compound & system & functional & remark & result \\
\hline
gaseous Ta(iPr-guan)(C5Me5)(NtBu) & from the crystal with space group P21/c, 4 formula units per primitive cell & rev-vdW-DF2 & - & molecular dipole moment 3.66 D; mean Ta–N bond distance 2.066 Å; mean Ta–C bond distance 2.458 Å \\
gaseous Ni(Me-amd)2 & name: bis(N,N'-dimethylacetamidinato)nickel & ωB97M-V without VV10//ωB97X-D3(BJ) & - & molecular dipole moment 0.00 D \\
gaseous CoH(SiHCl2)Cl2 & - & ωB97X-D3(BJ) & a species has a lower, rearranged form & molecular dipole moment 1.67 D \\
gaseous Bi(C5H9O)3 (C5H9O has SMILES CC(C)=CC[O-]) & from the crystal with space group P21/c, 4 formula units per primitive cell & rev-vdW-DF2 & the crystal's bond lengths may be wrong, to judge by measurements & molecular dipole moment 4.12 D; mean Bi–O bond distance 2.108 Å \\
gaseous S(OtBu)2 & name: bis(tert-butoxo)sulfur & ωB97M-V without VV10//ωB97X-D3(BJ) & - & molecular dipole moment 1.07 D \\
gaseous WH(GeH3)Cp2 & - & ωB97X-D3(BJ) & - & molecular dipole moment 3.96 D \\
gaseous V(OH)Cl3I & - & ωB97X-D3(BJ) & - & molecular dipole moment 2.08 D \\
gaseous Ta(NH2)4Cl & - & ωB97X-D3(BJ) & - & molecular dipole moment 4.33 D \\
gaseous Ir(SiH2Cl)(acac)Cl & acac: acetylacetonate & ωB97X-D3(BJ) & a species has a lower, rearranged form & molecular dipole moment 6.45 D \\
gaseous PtH(SiCl3)Cl2(CO) & - & ωB97X-D3(BJ) & a species has a lower, rearranged form & molecular dipole moment 4.40 D \\
gaseous Ru(SiH3)2(cod)(CO)2 & cod: 1,5-cyclooctadiene & ωB97X-D3(BJ) & - & molecular dipole moment 5.45 D \\
gaseous SiCl2(OCH3)2 & - & ωB97X-D3(BJ) & - & molecular dipole moment 0.12 D \\
gaseous Pt(CH3N(CH3)NH)F5 & - & ωB97X-D3(BJ) & - & molecular dipole moment 16.56 D \\
gaseous TaH3(CH3)Cp & - & ωB97X-D3(BJ) & - & molecular dipole moment 3.65 D \\
gaseous Ga2(NHtBu)2(NMe2)4 & from the crystal with space group P21/c, 2 formula units per primitive cell, hypothetical packing copied from the Al analogue & rev-vdW-DF2 & - & molecular dipole moment 0.00 D; mean Ga–N bond distance 1.947 Å \\
gaseous Ru(CH3)2Cl2 & - & ωB97X-D3(BJ) & - & molecular dipole moment 1.45 D \\
gaseous Ru(CH3O)2F3 & - & ωB97X-D3(BJ) & a ground state's spin is unsure & molecular dipole moment 3.47 D \\